Calculated properties

In1 N6 Sc4 Y1 [Cmmm], neutral N vacancy ($\mathrm{V_{N}}$) (site 2 of 4), 24-atom host supercell, chemical potentials taken from the elemental phases; LDA; defect formation enthalpy ΔH$_{f}$ 2.3 eV
icosahedral boron arsenide (B$_{6}$As), C dopant on a B site ($\mathrm{C_{B}}$) (next to 6 B), site fraction 1/24; PBE (remark: doubtful); lattice constant a 6.152 angstrom; c-axis lattice parameter 11.87 angstrom; average of the 6 shortest interatomic distances from the doping site 1.791 angstrom; relative change in volume per atom -0.755 %
Al3 N4 Sc1 [P3m1]; r2SCAN; mean atomic volume 11 Å3/atom
In3AlS6 [R3], Hg substituting for In (site 1 of 3), 1 in 9; PBE0; theoretical widest gap in the density of states around E$_{F}$ 1.363 eV; theoretical energy separation between the highest filled and lowest empty states 0.000 eV; net spin magnetic moment per cell 0.987 μB; maximum atom-resolved spin moment 0.115 μB